Within r2SCAN ΔSCF, a Ga atom (with a share of the trapped electrons; neighbours O at 1.89, 1.93 and 1.98 Å; nearest metal Zn at 2.56 Å; 1.68 Å from the defect) at an O vacancy (charge 0; the missing O was bonded to 1 In, 1 Ga and 2 Zn; nearest metals Zn at 1.7 Å, Zn at 1.7 Å, Ga at 1.7 Å, In at 2.4 Å and In at 3.4 Å) in amorphous InGaZnO4 cooled from the melt at 270 K/ps (remark: not checked against measurements; a learned potential made the glass; includes a lasting rearrangement of the glass) is found to have a core-level Ga 2p binding-energy shift (relative to its element's mean in the defect-free film) of -0.55 eV.